{"formula": "antiferroelectric lead zirconium oxide", "case": "erbium dopant on a zirconium site (Er_Zr)", "xc": "DD-RSH-CAM", "remark": "this charge state isn't settled", "distance from the Er atom to its nearest neighbour, O (charge +2) [Å]": 2.20, "displacement of the Er atom from the lattice site (charge +2) [Å]": 0.07, "distance from the Er atom to its nearest neighbour, O (charge +1) [Å]": 2.17, "displacement of the Er atom from the lattice site (charge +1) [Å]": 0.04, "distance from the Er atom to its nearest neighbour, O (charge -1) [Å]": 2.14, "displacement of the Er atom from the lattice site (charge -1) [Å]": 0.05}
{"formula": "the (11-24)[1-100] symmetric tilt grain boundary in AlB2-type TiB2", "xc": "r2SCAN", "remark": "not checked against measurements; a lower structure may exist", "work of separation to the crystal's plain, relaxed faces [J/m²]": 4.49}
{"formula": "layer-doped Pca21 HfO2 (Y cation fraction 12.5%, adjacent cation planes parallel to the ab plane filled in succession, charge compensated by vacancies on 3.12% of the O sublattice)", "case": "Hf28Y4O62 cell at its equilibrium lattice parameters", "xc": "PBEsol", "remark": "not checked against measurements; a more distorted form of the stress-free polar phase is lower", "mean optical permittivity": 4.99}
{"formula": "Si(111) with a full monolayer of H in on-top sites", "case": "band of the Mo-Cl stretch of Cl bonded to Mo (mixed with the skeletal bend at Mo bonded to Cl, two O and Si; one mode per cell) at the reacting site after the step Si-H* + MoO2Cl2 → Si-MoO2Cl* + HCl, cell area 1.2 nm²", "xc": "r2SCAN+rVV10", "remark": "not checked against measurements; this method's intensities are noisy on Si and Ge, and weak ones by twofold or more; the product may have lower forms", "infrared intensity (per cell, field normal to the surface) [km/mol]": 15}
{"formula": "bare (110) face of molybdenum", "case": "Mo(CO)6 adsorbed on a full inhibitor layer of ethanol (bound by EtOH → C2H5O* + ½ H2; 5.9 per nm²), less one molecule per cell,, 1.54 nm² supercell", "xc": "r2SCAN+rVV10", "remark": "the adsorbed molecule has taken so much charge that it has all but reacted; the inhibitors move aside, over an unknown barrier; the reference layer relaxed to a lower form", "shortest distance from the molecule's C to the surface's Mo [Å]": 2.05, "height of the precursor's Mo above the undisturbed layer's top heavy atom [Å]": -1.2, "net Bader charge of the adsorbed molecule [e]": -3.94}
{"formula": "[TaF4(OH)(H2O)] in aqueous solution", "case": "octahedral coordination, spin singlet", "xc": "ωB97M-V/SMD//B3LYP-D4 with no outer waters", "HOMO energy [eV]": -12.586, "LUMO energy (may be a diffuse state) [eV]": 0.750, "continuum solvation energy [kJ/mol]": -86.1, "dipole moment [D]": 2.38}
{"formula": "amorphous InGaZnO4 with a low mass density of 4.75 g cm⁻³", "case": "O atom (bonded to 2 In and 1 Ga; 2.42 Å from the defect) at an O vacancy (charge +2; the missing O was bonded to 2 In and 2 Zn; nearest metals Zn at 1.9 Å, Zn at 2.3 Å, In at 2.3 Å, In at 3.0 Å and Zn at 3.3 Å)", "xc": "LAK on r2SCAN geometries", "remark": "such values missed their lab check; a learned potential made the glass; the structure isn't a minimum in HSE06; includes a lasting rearrangement of the glass", "quadrupole coupling C_Q of ¹⁷O [MHz]": 4.62}
{"formula": "AlN (wurtzite), In content 8.33% of cation sites", "case": "(0001) film, -1% biaxial strain, one Al44In4N48 SQS, single-domain", "xc": "r2SCAN", "remark": "not checked against measurements", "elastic constant C11 [GPa]": 402, "elastic constant C12 [GPa]": 149, "elastic constant C13 [GPa]": 107, "elastic constant C33 [GPa]": 398, "elastic constant C44 [GPa]": 110}
{"formula": "Si(001)-(2×1):H with one Sn atom immediately below the reaction site, which is itself not part of the H coverage", "case": "reaction SiHCl3(g) → SiHCl2* + Cl* (dissociative adsorption) at the two atoms of one dimer (bare Si and bare Si), 2.36 nm² surface cell", "xc": "RPBE//r2SCAN+rVV10", "remark": "r2SCAN+rVV10 missed its lab check on barriers", "activation barrier (from the adsorbed state) [eV]": 0.27, "transition-state energy (relative to the separated reactants) [eV]": 0.44, "reverse barrier [eV]": 2.00, "overall barrier (largest rise from any state to a later one) [eV]": 0.44}
{"formula": "TiN (100), bare", "case": "reaction [C4H9S]* + Mo(NtBu)2(NMe2)2 → NMe2* + [C4H9S]Mo(NtBu)2(NMe2) (Mo(NtBu)2(NMe2)2 = bis(tert-butylimido)bis(dimethylamido)molybdenum) at a full inhibitor layer of butanethiol (bound by BuSH → C4H9S* + ½ H2; 5.6 per nm²), 1.78 nm² supercell", "xc": "optB88-vdW//r2SCAN+rVV10", "remark": "not checked against measurements; from a constrained structure, not a true saddle; the reference layer relaxed to a lower form", "transition-state energy (relative to the separated reactants) [eV]": 7.69, "activation barrier (from the adsorbed state) [eV]": 8.51}
{"formula": "Si2ON2", "sg": "Cmc21", "case": "Ni on Si's site", "xc": "DD-RSH-CAM", "remark": "this method missed its lab check on levels", "zero phonon line (hole capture at charge -2) [eV]": 4.10, "relaxation energy (hole capture at charge -2) [eV]": 1.11, "mean phonon energy (hole capture at charge -2) [meV]": 100, "lower bound on the Huang Rhys factor (hole capture at charge -2)": 11.1, "classical barrier to nonradiative capture (hole capture at charge -2) [eV]": 2.03, "emission peak if radiative (hole capture at charge -2) [eV]": 3.00}
{"formula": "zinc-blende AlAs", "sg": "F-43m", "case": "interstitial Cu, charge +1, no free-carrier scattering, 1e20 defects/cm³", "xc": "PBEsol (partly with r2SCAN force constants) + T-matrix and Boltzmann transport", "remark": "the same calculation in r2SCAN missed its lab check on dopants that give free carriers; the defect's scattering is probably a little low", "lattice thermal conductivity at 300 K (free paths limited by boundaries to 20 nm) [W/(m K)]": 5.85, "lattice thermal conductivity at 300 K (free paths limited by boundaries to 100 nm) [W/(m K)]": 11.0, "lattice thermal conductivity at 300 K (free paths limited by boundaries to 1000 nm) [W/(m K)]": 18.3}
{"formula": "a-InGaZnO (In:Ga:Zn = 2:2:1)", "case": "O atom (bonded to 2 Ga and 1 Zn; 2.23 Å from the defect) at interstitial H (charge -1; as H on metal; nearest metals Zn at 1.8 Å, In at 1.8 Å, Ga at 2.5 Å, Ga at 3.1 Å and In at 3.2 Å)", "xc": "r2SCAN", "remark": "not checked against measurements; a learned potential made the glass; usually not the lowest form at this charge; without the cell's charged background, about 0.2 eV higher per unit of positive charge; with the core hole its sign may differ", "initial-state O 1s binding-energy shift (relative to its element's mean in the defect-free film) [eV]": -0.18, "initial-state O 1s binding-energy shift (relative to the same atom without the defect) [eV]": -0.75}
{"formula": "Al", "sg": "Fm-3m", "case": "randomly placed interstitial O atoms, 2.9 per 100 lattice sites, atoms at rest, averaged over directions", "xc": "LDA + Kubo-Greenwood on PBEsol geometries", "remark": "not checked against measurements", "residual resistivity [μΩ cm]": 8.3, "residual resistivity per defect concentration [μΩ cm per % of sites]": 2.9}
{"formula": "Cu2O", "sg": "Pn-3m", "case": "Sn on Cu's site", "xc": "HSE06", "remark": "spin-orbit coupling matters here, and is left out", "transition level above valence band (+1/0) [eV]": 1.28, "transition level below conduction band (+1/0) [eV]": 0.75}
{"formula": "SiBrI(a) → SiBr(a) + I(a) on the Si-terminated (110) face of Mo3Si", "xc": "rev-vdW-DF2", "remark": "this method missed its lab check", "activation barrier from the adsorbed reactant [eV]": 0.14}
{"formula": "gaseous HfI(NMe2)", "case": "name: (dimethylamido)iodohafnium", "xc": "r2SCAN-D4//ωB97X-D3(BJ)", "remark": "not checked against measurements; probably a little low, as the bonds to iodine come out too short", "vertical electron affinity [eV]": 0.61, "anion vertical detachment energy [eV]": 0.89}
{"formula": "a C dangling bond (backed by three Si) near the interface of nitrided SiO2 on 4H-SiC(11-20)", "case": "0.8 Å into the 4H-SiC from interface 2", "xc": "HISS", "remark": "one site in one model; the same calculation in HSE06 failed its lab check", "effective correlation energy U (charge 0) [eV]": 2.49}
{"formula": "an adatom of F on free-standing monolayer SnS (puckered)", "xc": "r2SCAN+rVV10", "remark": "not checked against measurements", "formation energy when neutral (from F2 gas) [eV]": -2.39}
{"formula": "isolated neutral F–Xe atom pair", "case": "lowest-energy state found, zero impact parameter, as a function of c.m. collision energy", "xc": "scalar-relativistic ωB97M-V", "remark": "not checked against measurements", "distance of closest approach (at 1 eV) [Å]": 1.820, "distance of closest approach (at 3 eV) [Å]": 1.651, "distance of closest approach (at 10 eV) [Å]": 1.420, "distance of closest approach (at 30 eV) [Å]": 1.198, "distance of closest approach (at 100 eV) [Å]": 0.956, "distance of closest approach (at 300 eV) [Å]": 0.725}
{"formula": "gas-phase dissociative electron attachment e⁻ + MoCl3(OtBu) → MoCl3 + OtBu⁻", "xc": "B2GP-PLYP-D3(BJ)//ωB97X-D3(BJ)", "remark": "not checked against measurements", "thermochemical threshold energy at 0 K [eV]": 1.90}
{"formula": "bare W(110)", "case": "Mo(CO)6 adsorbed on a full inhibitor layer of hexafluoroacetylacetone (enol) (bound by Hhfac → C5HO2F6* + ½ H2; 2.0 per nm²), 1.48 nm² cell", "xc": "r2SCAN+rVV10", "remark": "not checked against measurements", "molecular adsorption energy (negative if bound) [eV]": -0.79}
{"formula": "cubic titanium monocarbide (TiC)", "sg": "Fm-3m, no. 225", "case": "Mn incorporated on the C sublattice", "xc": "PBEsol on r2SCAN geometries", "magnetic moment of Mn [μB]": 1.08}
{"formula": "SiICH3* → SiCH3* + I* on the Si-terminated C54-TiSi2(111) surface", "xc": "r2SCAN+rVV10//rev-vdW-DF2", "remark": "not checked against measurements", "reaction energy (each species adsorbed separately) [eV]": -0.07}
{"formula": "isolated neutral Fe–In atom pair", "case": "lowest electronic state found, unrestricted calculation", "xc": "scalar-relativistic r2SCAN", "expectation value of S² (2.2 Å apart)": 4.07, "expectation value of S² (2.4 Å apart)": 4.17}
{"formula": "isolated neutral Sn–Ta atom pair", "case": "lowest-lying state found, classical elastic scattering, repulsive part of the interaction, vs. relative kinetic energy", "xc": "scalar-relativistic Hartree-Fock", "remark": "not checked against measurements", "momentum-transfer cross section (at 100 eV) [Å²]": 5.66, "momentum-transfer cross section (at 300 eV) [Å²]": 3.60, "momentum-transfer cross section (at 1000 eV) [Å²]": 2.05, "momentum-transfer cross section (at 3000 eV) [Å²]": 1.16}
{"formula": "gas-phase dissociative ionization e⁻ + AlCl2(Me-amd) → AlCl2⁺ + Me-amd + 2 e⁻", "case": "Me-amd: N,N'-dimethylacetamidinato", "xc": "r2SCAN-D4//ωB97X-D3(BJ)", "remark": "not checked against measurements", "thermochemical threshold energy at 0 K [eV]": 13.01}
{"formula": "magnesia (MgO)", "case": "interstitial boron atom (B_i)", "xc": "HSE06", "remark": "a lower state may be missing; this method missed its lab check", "highest stable charge [e]": 3, "lowest stable charge [e]": -1}
{"formula": "isolated neutral Mg–S atom pair", "case": "lowest-lying state found, measured from the free-atom dissociation limit", "xc": "scalar-relativistic MP2", "remark": "not checked against measurements", "interaction energy (0.125 Å apart) [eV]": 9829.9, "interaction energy (0.15 Å apart) [eV]": 7233.6, "interaction energy (0.2 Å apart) [eV]": 4237.9, "interaction energy (0.25 Å apart) [eV]": 2662.7, "interaction energy (0.3 Å apart) [eV]": 1779.0, "interaction energy (0.35 Å apart) [eV]": 1256.8}
{"formula": "gas-phase bond cleavage in TiF4(NH3)⁻ yielding TiF3(NH3) + F⁻", "xc": "ωB97M-V//ωB97X-D3(BJ)", "remark": "not checked against measurements", "dissociation energy at 0 K [eV]": 3.20}
{"formula": "Pd2Al3", "sg": "#164", "case": "0.2 atomic percent excess aluminum", "xc": "PBEsol + transition-state theory with r2SCAN vibrations", "remark": "the same calculation in r2SCAN missed its lab check on diffusion in compounds; a lower path may exist", "Arrhenius activation energy at 300 °C of the net-transport (not tracer) diffusivity of whole formula units (in the basal plane) [eV]": 2.91, "log10 of the net-transport (not tracer) diffusivity of whole formula units in cm²/s at 100 °C (in the basal plane)": -35.0, "log10 of the net-transport (not tracer) diffusivity of whole formula units in cm²/s at 300 °C (in the basal plane)": -22.9, "log10 of the net-transport (not tracer) diffusivity of whole formula units in cm²/s at 400 °C (in the basal plane)": -19.1}
{"formula": "SiBr2I2 adsorbed on Si-terminated tetragonal MoSi2(112)", "xc": "optB88-vdW//rev-vdW-DF2", "remark": "the same calculation in rev-vdW-DF2 missed its lab check on binding energies; an adsorbate has partly split", "harmonic free energy of adsorption at 10 Pa (200 °C) [eV]": -0.67, "harmonic free energy of adsorption at 10 Pa (300 °C) [eV]": -0.42, "harmonic free energy of adsorption at 10 Pa (400 °C) [eV]": -0.16}